Simulation summary

| crystal | space group | theory | remark | result |
|---|---|---|---|---|
| Al2GeTe | I-42d | phonons at Γ and the response to a field (r²SCAN) | - | static permittivity, as AMSET was given it 12.4; polar phonon's effective energy 35 meV |
| Cu2B2SeS3 | C2 | Boltzmann equation in r²SCAN | - | share of the lattice thermal conductivity that is tunnelling between modes at 300 K by the Boltzmann equation in r2SCAN 1.81 %; ratio of the best direction's lattice thermal conductivity to the worst's at 300 K by the Boltzmann equation in r2SCAN 1.26; lattice thermal conductivity in its worst direction at 300 K by the Boltzmann equation in r2SCAN 7.74 W/(m K); mean width of the phonons, as a share of their frequency, at 300 K by the Boltzmann equation in r2SCAN 1.69 %; mean lattice thermal conductivity in r2SCAN at 300 K 8.96 W/(m K) |
| Cs3Tl(SO4)2 | Pmn21 | r²SCAN | without LO-TO splitting | highest zone-center phonon frequency 1149 cm⁻¹ |
| Pt3Bi2S2 | I213 | HSEsol | - | net magnetic moment 0.00 μB per atom |
| Ti5Al3C | P63/mcm | GGA-PBEsol | - | volume 14.9 Å³ per atom |
| Cu2ZrSe3 | C2/m | HSE06, with r²SCAN's spin-orbit correction | - | calculated band gap in the photodiode 0.96 eV |
| ZnBe2S3 | Cc | r²SCAN | - | volume 16.0 Å³ per atom |
| MgGa2SnN4 | Pmn21 | DD-r²SCANH with spin-orbit coupling | - | calculated band gap 3.01 eV |